| formula | case | functional | remark | result |
|---|---|---|---|---|
| surface reaction cyclo[C(CHO)CHCHCHCH](ads) → cyclo[C(CO)CHCHCHCH](ads) + H(ads) on Pt(111) | - | optB88-vdW//rev-vdW-DF2 | not checked against measurements | reaction energy (each species adsorbed separately) -0.41 eV |
| amorphous WO3 | reaction W-O + NH3 → W-NH2 + H-O of one molecule with one W-O bond, at one 1.93 Å bond picked as typical, with the attacked W bonded to 6 O, and the leaving O to 2 W at an angle of 109° to the bond | PBE0-D3(BJ) on r²SCAN+rVV10 geometries | the same calculation in r2SCAN+rVV10 missed its lab check on reaction energies; a learned potential made the glass; its cells are open ones, with large voids; the search is unsure in glasses with a metal; the attacked bond doesn't fully break | reaction energy (from the free gas and the empty glass, negative if favourable) 0.11 eV |
| 2×1-reconstructed Ge(001), otherwise H-terminated | reaction Si2H5* + H* → SiH2* + SiH4(g) (elimination from an adsorbed fragment; the group's SiH3 leaves with the other site's H, and its Si atom bonds to that site) at the two atoms of one dimer (Ge-Si2H5 and Ge-H), 2.56 nm² cell | r²SCAN+rVV10 | not checked against measurements | reaction energy (to the separated products) 1.19 eV; reaction energy (to the adsorbed products, before desorption) 0.95 eV; desorption energy of the gaseous product 0.24 eV |
| SiH$_3$Cl* → SiH$_3$* + Cl* on Si-terminated TaSi$_2$(10$\bar{1}$2) with 11.8 Si/nm² preadsorbed | 1.53 nm² cell | RPBE//rev-vdW-DF2 | not checked against measurements | reaction energy (each species adsorbed separately) -1.31 eV |
| COOH* → CO$_2$* + H* on Si-terminated ZrSi$_2$(021) (c < a < b) | - | RPBE//rev-vdW-DF2 | not checked against measurements | reaction energy (each species adsorbed separately) -0.01 eV |
| the reaction Si2H6* + I* → SiH3SiH2* + HI* on Mo(110) precovered with 5.3 I per nm² | 1.12 nm² cell | optB88-vdW//rev-vdW-DF2 | not checked against measurements; an adsorbed state may be short-lived; only a state on top of the layer, and a chemisorbed one may have been missed; it may split as it lands; the layer rearranges into a higher form than its reference, and a lower one may exist; an adsorbate has partly split | reaction energy (each species adsorbed separately) 0.07 eV |
| CC(O)CHC(CF$_2$)O* → CC(O)CHC(CF)O* + F*, Al/Cu-terminated η2-CuAl(001), axes b < c < a | - | rev-vdW-DF2 | not checked against measurements; the surface itself rearranges | reaction energy (each species adsorbed separately) -1.58 eV |
| decomposition of adsorbed SiCl$_3$CH$_3$ to adsorbed CH$_3$ and adsorbed SiCl$_3$ on Co/Si-terminated CoSi$_2$(110) | - | RPBE//rev-vdW-DF2 | not checked against measurements | reaction energy (each species adsorbed separately) -0.05 eV |
| reaction Ru(dmbd)(CO)2* → Ru(CO)2* + dmbd* on Al/Ru-terminated RuAl(110) | dmbd: 2,3-dimethylbutadiene | optB88-vdW//rev-vdW-DF2 | this method puts whole depositions too far uphill | reaction energy (each species adsorbed separately) -0.18 eV |
| reaction Hf(NH2)Cp2* + H* → Hf(NH2)(Cp)* + CpH* on Hf/N-terminated HfN(100) | - | rev-vdW-DF2 | this method puts whole depositions too far uphill | reaction energy (each species adsorbed separately) 0.16 eV |
| 4H-SiC(0001) with a monolayer of H (one on each outermost Si atom) | etch step (*C)3Si• + FNO(g) → (*C)3SiF + NO(g) (the dangling bond taking F from FNO), 0.98 nm² cell | RPBE//r²SCAN+rVV10 | not checked against measurements; on the hexagonally stacked one of this polytype's two terraces | reaction energy (from the separated reactants to the separated products) -3.17 eV; desorption energy of the gaseous product 0.00 eV |
| hydroxylated (101) face of α-cristobalite (SiO$_2$) bearing 4.9 Q³ silanols per nm² | etch step (*NH)Si(CH3)3 + HF(g) → *NH2 + SiF(CH3)3(g) (HF breaking the last Si-N back bond), 1.63 nm² cell | HSE06-D3(BJ)//r²SCAN+rVV10 with a ωB97M-V cluster correction | not checked against measurements | reaction energy (from the separated reactants to the separated products) -0.61 eV; reaction energy (from the separated reactants to the adsorbed products, before desorption) -1.16 eV; desorption energy of the gaseous product 0.55 eV |
| reaction N2H4* → 2 NH2* on Ru(10-15) precovered with 1.2 dmpd per nm² | 1.69 nm² cell, dmpd: 2,4-dimethylpentadienyl | r²SCAN+rVV10//rev-vdW-DF2 | not checked against measurements | reaction energy (each species adsorbed separately) -2.59 eV |
| reaction C2H6* → 2 CH3* on Al-terminated D023-ZrAl3(110) | - | RPBE//rev-vdW-DF2 | not checked against measurements | reaction energy (each species adsorbed separately) 0.15 eV |
| *CH$_3$NCH$_2$ → *CH$_2$NCH$_2$ + *H on Ni$_2$Al$_3$(10$\bar{1}$1) (Al-terminated) | - | r²SCAN+rVV10//rev-vdW-DF2 | not checked against measurements | reaction energy (each species adsorbed separately) 0.29 eV |
| Ta(110) + 0.8 Cl nm⁻² (terrace) | etch step *TaCl + *Cl → TaCl2(g) (the Ta is an adatom, and takes Cl from the terrace), 1.23 nm² cell | rev-vdW-DF2//r²SCAN+rVV10 | not checked against measurements; its electronic state is in doubt; the open-shell product is less sure | reaction energy (to the separated products) 5.79 eV |
| the reaction AlCl3* → AlCl2* + Cl* on Ir(111) precovered with 4.8 AlCl per nm² | 1.03 nm² cell | rev-vdW-DF2 | this method puts whole depositions too far uphill; an adsorbed state may be short-lived | reaction energy (each species adsorbed separately) 0.08 eV |
| GaN(0001) surface with 3/4 ML NH$_2$ and 1/4 ML NH$_3$ atop the surface Ga atoms | etch step *Ga + *NH2 + HBr(g) → *Ga-Br + NH3(g) (HBr turning NH2 into NH3), 1.05 nm² cell | rev-vdW-DF2//r²SCAN+rVV10 | not checked against measurements; the polar slab has an unscreened field | reaction energy (from the separated reactants to the separated products, at the best site found) -1.23 eV; reaction energy (from the separated reactants to the adsorbed products, before desorption) -0.69 eV |
| hydrogenated amorphous silicon carbide (a-SiC:H, 42 at.% H, Si$_{40}$C$_{44}$H$_{60}$ cell) | reaction Si-H + H2S → Si-SH + H2 of one molecule with one Si-H bond, at one 1.5 Å bond picked for a low transition state, with the attacked Si bonded to 1 H and 3 C, and the leaving H to 1 Si | PBE0-D3(BJ) on r²SCAN+rVV10 geometries | the same calculation in r2SCAN+rVV10 missed its lab check on reaction energies; the glass is a bond-switching model | reaction energy (from the free gas and the empty glass, with the by-product removed to the gas, negative if favourable) -0.49 eV |
| Si0.5Ge0.5(100)-(2×1), with one Cl on each dimer atom | etch step (*Ge)2(*GeCl)SiCl + Cl(g) → (*Ge)(*GeCl)SiCl2 + *Ge• (Cl• breaking the Si-Ge back bond, from the Si side), at a site where one Si atom starts bonded to Cl at 2.04, Ge at 2.38, Ge at 2.39, Ge at 2.46 Å, 1.22 nm² cell | r²SCAN+rVV10 | not checked against measurements; a structure isn't fully relaxed; its electronic state is in doubt; one random arrangement of the alloy; without the halogen atom's spin-orbit coupling | reaction energy (from the separated reactants to the product) -1.67 eV |
| H loss from SiHBr* to give SiBr* and H* on the Si-terminated (210) facet of HfSi (axis convention b < c < a) | - | rev-vdW-DF2 | not checked against measurements | reaction energy (each species adsorbed separately) 0.21 eV |
| SiH$_2$I$_2$(ad) → SiH$_2$I(ad) + I(ad) on NiSi(111) (Ni/Si-terminated) with dmap precoverage 1.9 nm⁻² | 1.54 nm² cell, dmap: 1-dimethylamino-2-propoxide | r²SCAN+rVV10//rev-vdW-DF2 | not checked against measurements; the layer has a lower arrangement that the search missed | reaction energy (each species adsorbed separately) -1.44 eV |
| SiH$_2$I$_2$* → SiHI$_2$* + H* on I-precovered, Si-terminated NiSi$_2$(111) (6.1 I/nm²) | 1.15 nm² cell | RPBE//rev-vdW-DF2 | not checked against measurements | reaction energy (each species adsorbed separately) 0.83 eV |
| surface reaction SiH$_3$Cl* → SiH$_2$Cl* + H* on the silicon-terminated (111) face of C54-phase TiSi$_2$ at an initial C$_6$H$_6$ coverage of 1.7 per nm² | 1.82 nm² cell | rev-vdW-DF2 | not checked against measurements; a pose with a barely broken bond is lower; an adsorbed state may be short-lived | reaction energy (each species adsorbed separately) -0.50 eV |
| decomposition of HCOOH* to COOH* + H* over Rh(111) in the presence of coadsorbed cyclopentadienyl (Cp) at 1.9 nm⁻² | 1.57 nm² cell | rev-vdW-DF2 | not checked against measurements; an adsorbed state may be short-lived | reaction energy (each species adsorbed separately) -0.73 eV |
| the reaction AlH(hfac)* → AlH* + hfac* on Cu(111) | hfac: hexafluoroacetylacetonate | r²SCAN+rVV10//rev-vdW-DF2 | this method puts whole depositions too far uphill | reaction energy (each species adsorbed separately) 1.71 eV |
| Si(110), with one F on each top Si atom | etch step (*Si)(*SiF)2SiF + F(g) → Si-F-Si, with the radical bridging the two atoms whose bond has parted (F• breaking the Si-Si chain bond), 1.25 nm² cell | RPBE//r²SCAN+rVV10 | not checked against measurements; a structure isn't fully relaxed | reaction energy (from the separated reactants to the product) -2.32 eV |
| surface reaction CNH_ads → NH_ads + C$_{ads}$ at the Al-terminated (100) surface of NiAl | - | rev-vdW-DF2 | not checked against measurements | reaction energy (each species adsorbed separately) -0.77 eV |
| hydroxylated β-Ga$_2$O$_3$(010) with a terminal-OH coverage of 5.8 per nm² and a bridging-OH coverage of 5.8 per nm² | reaction O-H* + Hf(NMe2)4 → O-Hf(NMe2)3* + HNMe2 (first ligand exchange), 1.37 nm² cell | HSE06-D3(BJ)//r²SCAN+rVV10 | not checked against measurements; a surface atom is also pulled from its site; other bonds change too | reaction energy (from the separated reactants to the separated products) -1.65 eV; desorption energy of the gaseous product 0.86 eV |
| elementary step cyclo[CH(SiCl$_2$)CHCHCHCH]* → cyclo[CH(SiCl)CHCHCHCH]* + Cl* on the Si/Ti-terminated Ti$_5$Si$_3$(0001) surface | - | rev-vdW-DF2 | not checked against measurements; the program warned about an electronic state | reaction energy (each species adsorbed separately) -1.09 eV |
| the reaction SiHI2* → SiI2* + H* on Si-terminated Mo3Si(110) precovered with 11.8 Si per nm² | 1.35 nm² cell | optB88-vdW//rev-vdW-DF2 | not checked against measurements; the surface itself rearranges; an adsorbed state may be short-lived | reaction energy (each species adsorbed separately) -0.25 eV |
| fluorinated m-HfO$_2$($\bar{1}$11) with 18.3 F/nm² | ligand transfer F* + SiCl(CH3)3 → Cl* + SiF(CH3)3, which hands Cl to a top Hf atom (originally bonded to 5 F and 3 O), 1.31 nm² cell | rev-vdW-DF2//r²SCAN+rVV10 | not checked against measurements; a surface atom is also pulled from its site; the product has a lower form; the starting site has a lower form; the surface is metastable, as it has a lower form | reaction energy (from the separated reactants to the separated products) 0.34 eV; desorption energy of the gaseous product 0.22 eV |